At the PBEsol+DMFT level, the (110) surface of HfZrMoIr (F-43m) (4.6 Å film) shows a computed VBM–CBM gap of 0.00 eV.
According to hybrid DFT (HSE06), SrMgLaIn (F-43m) has a computed VBM–CBM gap of 0.00 eV.
According to DFT (LDA), Ga2AlP2Sb(010) surface (Cm) (8.0 Å thick) has a computed VBM–CBM gap of 1.01 eV.
At the MS-B86bl level, AuAgBiSe3 (P21/m) shows a computed VBM–CBM gap of 0.00 eV.